First-principles data

- gaseous Bi(SiH3), name: (silyl)bismuth: binary-encounter-Bethe (BEB) theory on G0W0 levels//ωB97X-D3(BJ) (remark: not checked against measurements) electron-impact total ionization cross section (TICS) at 10 eV 0.738 Å², electron-impact total ionization cross section (TICS) at 12 eV 1.91 Å², electron-impact total ionization cross section (TICS) at 15 eV 3.85 Å², electron-impact total ionization cross section (TICS) at 20 eV 6.46 Å², electron-impact total ionization cross section (TICS) at 30 eV 9.37 Å², electron-impact total ionization cross section (TICS) at 50 eV 10.6 Å²
- gaseous AsCl2(hmds), name: (bis(trimethylsilyl)amino)dichloroarsine: binary-encounter-Bethe (BEB) theory on Hartree-Fock orbitals with an ωB97M-V threshold (remark: not checked against measurements) electron-impact total ionization cross section (TICS) at 10 eV 0.114 Å², electron-impact total ionization cross section (TICS) at 12 eV 0.697 Å², electron-impact total ionization cross section (TICS) at 15 eV 3.58 Å², electron-impact total ionization cross section (TICS) at 20 eV 11.6 Å², electron-impact total ionization cross section (TICS) at 30 eV 23.0 Å², electron-impact total ionization cross section (TICS) at 50 eV 32.2 Å²
- gaseous PMe3, name: trimethylphosphine: binary-encounter-Bethe (BEB) theory on G0W0 levels//ωB97X-D3(BJ) (remark: not checked against measurements) electron-impact total ionization cross section (TICS) at 10 eV 0.320 Å², electron-impact total ionization cross section (TICS) at 12 eV 0.858 Å², electron-impact total ionization cross section (TICS) at 15 eV 2.24 Å², electron-impact total ionization cross section (TICS) at 20 eV 5.53 Å², electron-impact total ionization cross section (TICS) at 30 eV 10.0 Å², electron-impact total ionization cross section (TICS) at 50 eV 13.3 Å²
- gaseous Si(nPr)Cl2, name: dichloro(propyl)silicon: binary-encounter-Bethe (BEB) theory on G0W0 levels//ωB97X-D3(BJ) (remark: not checked against measurements) electron-impact total ionization cross section (TICS) at 10 eV 0.170 Å², electron-impact total ionization cross section (TICS) at 12 eV 0.487 Å², electron-impact total ionization cross section (TICS) at 15 eV 2.59 Å², electron-impact total ionization cross section (TICS) at 20 eV 7.13 Å², electron-impact total ionization cross section (TICS) at 30 eV 13.4 Å², electron-impact total ionization cross section (TICS) at 50 eV 18.1 Å²
- gaseous GaBr3(py), name: tribromo(pyridine)gallium: binary-encounter-Bethe (BEB) theory on G0W0 levels//ωB97X-D3(BJ) (remark: not checked against measurements) electron-impact total ionization cross section (TICS) at 10 eV 0.0194 Å², electron-impact total ionization cross section (TICS) at 12 eV 1.92 Å², electron-impact total ionization cross section (TICS) at 15 eV 6.08 Å², electron-impact total ionization cross section (TICS) at 20 eV 12.5 Å², electron-impact total ionization cross section (TICS) at 30 eV 21.0 Å², electron-impact total ionization cross section (TICS) at 50 eV 27.3 Å²
- gaseous Hf(OMe)4(OH2), name: aquatetramethoxohafnium: binary-encounter-Bethe (BEB) theory on G0W0 levels//ωB97X-D3(BJ) (remark: not checked against measurements) electron-impact total ionization cross section (TICS) at 10 eV 0.0187 Å², electron-impact total ionization cross section (TICS) at 12 eV 1.14 Å², electron-impact total ionization cross section (TICS) at 15 eV 3.33 Å², electron-impact total ionization cross section (TICS) at 20 eV 8.97 Å², electron-impact total ionization cross section (TICS) at 30 eV 17.3 Å², electron-impact total ionization cross section (TICS) at 50 eV 24.7 Å²
- gaseous RuH2, name: ruthenium dihydride: binary-encounter-Bethe (BEB) theory on G0W0 levels//ωB97X-D3(BJ) (remark: not checked against measurements) electron-impact total ionization cross section (TICS) at 10 eV 0.482 Å², electron-impact total ionization cross section (TICS) at 12 eV 1.38 Å², electron-impact total ionization cross section (TICS) at 15 eV 2.92 Å², electron-impact total ionization cross section (TICS) at 20 eV 4.84 Å², electron-impact total ionization cross section (TICS) at 30 eV 6.96 Å², electron-impact total ionization cross section (TICS) at 50 eV 8.29 Å²
- gaseous RhI3, name: rhodium triiodide: binary-encounter-Bethe (BEB) theory on Hartree-Fock orbitals with an ωB97M-V threshold (remark: not checked against measurements; a ground state's spin is unsure) electron-impact total ionization cross section (TICS) at 10 eV 0.690 Å², electron-impact total ionization cross section (TICS) at 12 eV 2.72 Å², electron-impact total ionization cross section (TICS) at 15 eV 6.35 Å²